| Compound | Symmetry | Method | Volume [Å³ per atom] |
|---|---|---|---|
| HfZr₇N₈ (hafnium zirconium nitride) | I4/mmm | PET-OMat-S (machine-learned potential) | 12 |